Ca3CdSn2 (P-3m1, #164) by phonons alone in PBEsol, at 300 K -> 300 K mean free path of conduction electrons 6.2 nm